r2SCAN+rVV10 predicts that the etch step Cl2(g) → Cl (on a further Si) + Cl (on the site's own Si and its neighbour H), with the surface's Si-H (the named bond) parted (the first reaction of Cl2 near the Si-H end group's bond of (*Si)(*SiH)2SiH) on hydrogen-terminated silicon (110) with one Si-H bond per top-layer atom (1.25 nm² surface cell) (remark: not checked against measurements) has a reactant adsorption energy (negative if bound) of -0.19 eV and a ΔE_rxn from isolated reactants to product of -0.46 eV.
LAK on r2SCAN geometries predicts that an O atom (bonded to 1 Ga and 2 Zn at 1.82 to 1.89 Å) in amorphous In-Ga-Zn-O (In:Ga:Zn = 1:1:4) (quenched, defect-free, sample ID 4) (remark: such values missed their lab check; a learned potential made the glass) has a C_Q(¹⁷O) of 3.99 MHz.
ωB97M-V/SMD//B3LYP-D4 gives the first transition state in the aqueous cleavage of the Si-O bond of Si(OSiH3)2(CH3)-OSiH3 (a cluster model of a low-k organosilicate) by NH3 (3 further explicit waters, etchant at 1 mol/L, associative path; at this point: Si-N forms) a Wiberg bond index of the Si–O bond to the leaving group of 0.61, a central Si atomic charge (IAO) of 1.77 e, a charge of the departing O atom in the intrinsic atomic orbital basis of -1.00 e and a Wiberg index of the developing Si···N bond of 0.18.
r2SCAN-D4//ωB97X-D3(BJ) predicts that the gas-phase reaction e + HfF4(AsH3) → HfF3(AsH3) + F⁺ + 2e (remark: not checked against measurements) has a minimum energy thermochemically required for the reaction at 0 K of 24.45 eV.
r2SCAN+rVV10 gives the reaction Si-CH3 + H2O → Si-OH + CH4 of one molecule with one Si-CH3 bond in organosilicate glass (SiCOH) with two methyl groups to three Si (modelled as Si27C18O45H54) (at one 1.83 Å bond picked as typical, with the attacked Si bonded to 3 O and 1 C, and the leaving C to 3 H and 1 Si at angles of 108°, 111° and 113° to the bond, before the molecule comes) (remark: the glass is a bond-switching model) a q_Bader(attacked Si) of 3.15 e and a Bader charge q(C) of the leaving atom of -0.78 e.
RPBE//r2SCAN+rVV10 predicts that the etch step (*O)3SiF + CF4(g) → (*O)2SiF2 + *OCF3 (CF4 breaking the Si-O back bond) on α-cristobalite SiO2(101) with 4.9 F per nm² (1.63 nm² cell) (remark: not checked against measurements) has a reactant adsorption energy (negative if bound) of 0.16 eV and a ΔE_rxn from isolated reactants to product of 1.47 eV.
RPBE//rev-vdW-DF2 gives the SiH2Br2 adsorbate on a Si/Ti-terminated (131) slab of C54-type TiSi2 (bulk axes a < b < c) (remark: the same calculation in rev-vdW-DF2 missed its lab check on binding energies; an adsorbate has partly split; some starts fell apart, so it may be short-lived) a ΔG_ads (harmonic approximation, 200 °C, 10 Pa) of 0.48 eV, a ΔG_ads (harmonic approximation, 300 °C, 10 Pa) of 0.74 eV and a ΔG_ads (harmonic approximation, 400 °C, 10 Pa) of 1.00 eV.
r2SCAN+rVV10 on rev-vdW-DF2 geometries gives an ordered monolayer of the carboxylic acid C12H24O3 (R-COOH → RCOO* + ½ H2, R = 11-hydroxyundecyl) on clean ruthenium (0001) surface (1-molecule cell, 3.97 molecules/nm²) (remark: not checked against measurements) an energy of reaction per attached molecule starting from the unfunctionalised substrate and the gas (negative if downhill) of -2.38 eV and a work function Φ of the uncoated substrate of 5.17 eV.
DD-PBE0 gives interstitial O in amorphous In-Ga-Zn oxide (In:Ga:Zn = 1:1:2) (at a site where it rests at charge 0 as a peroxide ion, with O bonded to Zn at 2.01 Å, In at 2.17 Å, and O bonded to Zn at 1.97 Å, In at 2.29 Å, Fermi level at the conduction band minimum, against ½O2) (remark: a learned potential made the glass; not checked against measurements, and a related check on crystals missed; a single hole may be bound too weakly; one site in one model; includes a lasting rearrangement of the glass) a formation energy of the defect in the -1 charge state of -0.45 eV.
transition-state theory on r2SCAN+rVV10 predicts that the reaction [C2F3O2]* + Ru(tmm)(CO)3 → [C2F3O2]Ru(tmm)(CO)2* + CO (Ru(tmm)(CO)3 = tricarbonyl(trimethylenemethane)ruthenium) at a full inhibitor layer of CF3COOH (bound by CF3COOH + NH2* → C2O2F3* + NH3; 3.4 per nm²), less one molecule per cell, on a-Si3N4 with 4.3 NH2/nm² and 4.3 NH/nm² (10 Pa gas pressure, 1.16 nm² cell) (remark: not checked against measurements; an unconfirmed saddle; its edge-sharing tetrahedra may be unusually reactive; one patch of a glass that a learned potential made; the slab has a lower form; with estimated vibrations) has a log10(A / s⁻¹) for the reaction from the adsorbed state at 250 °C of 13.5 and a lg(k/s⁻¹) for the reaction starting from the adsorbed state, 250 °C of -4.7.
LC-ωPBE-D3(BJ)/SMD//B3LYP-D4 with no outer waters predicts that the aqueous conversion of [MoF4(H2O)2] (octahedral, triplet) to [MoF4(H2O)2] (octahedral, singlet) (remark: not checked against measurements; a structure keeps a stray imaginary mode) has a ΔG° at 25 °C of 85.1 kJ mol⁻¹.
RPBE predicts that lanthanum oxide [#164] (A-type structure, in shear on (11-20) along [0001], other stresses relaxed) (remark: not checked against measurements; the indices depend on the axes' setting, which may be turned 180° about c from the usual one) has an engineering shear strain γ at the ideal shear strength of 45.5 %.
HSE06 + Boltzmann transport with a constant mean free path gives InPdCa [#62] (after r2SCAN structural relaxation, unit cell with b < a < c) (remark: the same calculation in r2SCAN missed its lab check; so anisotropic that a polycrystal's value can lie far from the mean) an apparent carrier concentration from the magnitude of the mean Hall coefficient at 295 K of 2.69 ×10²² cm⁻³ and a Hall mobility at 295 K divided by the mean free path in nm of 1.39 cm²/Vs.
r2SCAN+rVV10 predicts that HfO2 (Pbcn, SG 60) with zirconium at 75% of cation sites (no applied stress, one SQS realization with cell contents Zr24Hf8O64) has a volume/cation of 36.76 Å^3.
HSE06 predicts that a H–vacancy defect pair (H_i–v_Ga) in beta-gallium oxide [#12] (ground-state configuration in each charge state) (remark: not checked against measurements) has a relaxation volume of the defect with charge -2, electron chemical potential at the VBM of 0.2 Å^3, an Ω_rel for q = -2 with E_F at the conduction-band minimum of -14.6 Å^3, a dΔE_f/dε for (001) in-plane biaxial strain (positive in tension), q = -2, ε_F = 0 at the VBM of 157 meV/% and a slope of defect formation energy vs. tensile strain, uniaxial stress along [100], charge -2, Fermi level at the valence band edge of -53 meV/%.
r2SCAN + spin-orbit coupling gives CdPd2Ca2 [#71] (r2SCAN-optimized geometry with lattice parameters a < b < c) a ⟨v_F⟩ of 7.69 ×10⁵ m/s.
RPBE//r2SCAN+rVV10 predicts that the reaction SiMe3(NEt2) → C7H18NSi* + H* (by C-H scission, with the H going to the surface's N; SiMe3(NEt2) = (diethylamino)trimethylsilane) on bare TiN(100) slab (1.16 nm² supercell) (remark: not checked against measurements) has a reaction energy before product desorption, relative to the separated reactants of 2.25 eV.
ωB97X-D3(BJ) gives gaseous Hf(NMe2)3(OiPr) (name: tris(dimethylamido)(isopropoxo)hafnium) a zero-point energy of 9.345 eV.
LC-ωPBE-D3(BJ)/SMD//B3LYP-D4 predicts that the aqueous cleavage of the Si-Si bond of Si(BH3⁻)(SiH3)(OH)-SiH3 (a cluster model of silicon with boron) by water (3 additional explicit water molecules, pure water, direct pathway without an adduct) (remark: this method missed its lab check; the change with temperature is unreliable) has a log10(k_Eyring/s⁻¹) per bond at 80 °C in pure water of -7.2 and a log10(k_Eyring/s⁻¹) per bond at 160 °C in pure water of -4.9.
r2SCAN+rVV10 predicts that B2H6 on unpassivated CoSi2(111), Si-Co-Si trilayer-terminated (non-dissociative adsorption, θ = 0.91 nm⁻²) (remark: not checked against measurements; at best metastable, as a reacted form is lower in r2SCAN+rVV10) has an adsorption energy E_ads (negative = exothermic) of -0.24 eV.
r2SCAN+rVV10 gives adsorbed Ir cluster of size n = 5 on an isolated MoS2 monolayer with a 1/16 fraction of S vacancies in its top S plane (remark: this method missed its lab check; reactions weren't searched for, so a lower one may exist) an energy of the surface-bond-breaking configuration relative to the lowest-energy intact configuration of -0.08 eV.
HSE06//r2SCAN+rVV10 gives the pristine monoclinic HfO2(-111) slab after swapping 1.5 O atoms per nm² for 2 Br atoms each (1.31 nm² surface cell) an E_vac(modified) − E_vac(unmodified), each relative to the potential deep in the slab of 0.71 eV.
RPBE//rev-vdW-DF2 predicts that the elementary step CCH2CH2C* → 2CH2C* on the Ir(111) surface (remark: not checked against measurements) has a reaction energy E_rxn, non-interacting separate adsorbates of 0.15 eV.
r2SCAN + defect scattering theory predicts that Mo on Au's site in Au [Fm-3m] (remark: the functionals differ widely) has a residual resistivity increase per at.% of defects, dilute limit of 8.02 μΩ cm per at.%.